Formula  Space group  System  Functional  Ionization energy of the lowest-energy surface (HSE06) [eV]  HSE06 electron affinity [eV]
Cu3K3As2  #166  (0001) surface  HSE06, with the vacuum from r²SCAN+rVV10  2.76  0.70
ScBa2O3I  #129  (001) surface  HSE06, with the vacuum from r²SCAN+rVV10  7.15  2.82